Compound & Space group & System & Method & Remark & Result \\
\hline
SnSi7 & Pmm2 & - & mBEEF & - & calculated widest gap near the Fermi level 0.337 eV; calculated gap between filled and empty levels 0.337 eV \\
Ge$_{5}$Si$_{7}$ & P2, No. 3 & neutral Si monovacancy (site 3 of 5), 48-atom cell, Ge-rich & r2SCAN meta-GGA & - & formation energy 3.40 eV \\
CaW2B6 & Immm & neutral B vacancy (3-fold site), 27-atom cell, from the pure elements & rev-vdW-DF2 & doubtful: it includes the strain energy of another functional's geometry & formation energy 2.68 eV \\
Fr$_{2}$NiCl$_{6}$(110) surface & Fm$\bar{3}$m, No. 225 & 14.5 Å film & HSE06 hybrid DFT & - & ionization energy 7.52 eV \\
MoOI3Cl & Cm & - & rev-vdW-DF2 & - & formation energy -0.99 eV/atom \\
Ca$_{3}$Ir$_{2}$B(100) surface & C2/c, No. 15 & 9.0 Å film & HSE06 hybrid DFT & - & density of states within about 0.2 eV of the Fermi level 0.430 states/eV per atom \\
PtAg$_{8}$(001) surface & I4/mmm, No. 139 & 6.0 Å film & SOGGA & doubtful & density of states within about 0.2 eV of the Fermi level 0.352 states/eV per atom \\
RhPt$_{2}$Ni$_{2}$Al$_{5}$ & P4/mmm, No. 123 & - & PET-OMat-S (machine-learned potential) & - & volume 13.4 Å³/atom \\
LuH$_{2}$O$_{2}$Cl(010) surface & P2$_{1}$/m, No. 11 & 5.2 Å film & r²SCAN+D3(BJ)+SOC & - & ionization energy 7.59 eV \\
Y$_{2}$ScAu & Imm2, No. 44 & - & PET-OMAD-S (machine-learned potential) & - & bulk modulus 58 GPa \\
Ti$_{2}$Co$_{3}$Si & P6$_{3}$/mmc, No. 194 & - & HISS & - & density of states within about 0.4 eV of the Fermi level 0.523 states/eV per atom \\
Cu$_{6}$Zn(11$\bar{2}$0) surface & R$\bar{3}$, No. 148 & 10.1 Å film & r2SCAN meta-GGA & - & mean distance to the nearest neighbour 2.472 Å; distance between the film's outermost nuclei 9.297 Å; shortest distance between two atoms 2.413 Å \\
Ba2Sc2O5 & Ima2 & neutral Cu interstitial, 36-atom cell & r2SCAN meta-GGA & - & net spin moment of the cell 1 μB; largest spin moment on one atom 0.083 μB \\
ScPdIn2 & Cmcm & (001) surface, 3.6 Å film & r2SCAN meta-GGA & - & mean distance to the nearest neighbour 2.840 Å; distance between the film's outermost nuclei 2.877 Å; shortest distance between two atoms 2.795 Å \\
Mg4PtPdGe2 & P-6m2 & (11-20) surface, 4.4 Å film & DFT (PBEsol) & - & work function 3.88 eV \\
MgTiIrAl & F$\bar{4}$3m, No. 216 & - & r2SCAN meta-GGA & - & calculated band gap 1.11 eV \\
Hf$_{5}$Ru$_{6}$Sn(001) surface & Immm, No. 71 & 6.8 Å film & DFT (PBEsol) & - & density of states within about 0.2 eV of the Fermi level 0.774 states/eV per atom \\
Mg2Zn8Se2TeS7 & Pm & - & PBEsol+D3(BJ) & - & mean electron effective mass 0.16 m_e \\
Ni5Ge2 & Cccm & neutral Ge vacancy, 28-atom cell & mBEEF & - & density of states within about 0.4 eV of the Fermi level 0.809 states/eV per atom \\
Ca$_{2}$NiCu & R3m, No. 160 & - & HSE06 hybrid DFT & doubtful: it includes the strain energy of another functional's geometry & formation energy -0.07 eV/atom \\
HfCu$_{8}$In$_{3}$ & P1, No. 1 & neutral In monovacancy (next to 12 Cu, 3 Hf and 1 In), 36-atom cell, from the pure elements & r²SCAN+SOC & doubtful: it includes the strain energy of another functional's geometry & formation energy 1.33 eV \\
Zn$_{3}$AsCl$_{3}$ & Pm, No. 6 & - & r²SCAN+D3(BJ) & - & calculated widest gap near the Fermi level 1.608 eV; calculated gap between filled and empty levels 1.608 eV \\
indium monobismuthide & P4/nmm, No. 129 & P-on-Bi substitution, 25% P & HSE06 hybrid DFT & - & density of states within about 0.4 eV of the Fermi level 0.302 states/eV per atom \\
ThSi2-type yttrium disilicide(110) surface & - & 11.1 Å film & r²SCAN+SOC & - & surface energy 0.75 J/m2 \\